First-principles data

When Ag2WTcO6 in P21/c is calculated with r2SCAN+U, the magnetic moment per atom is 0.00 μ_B/atom.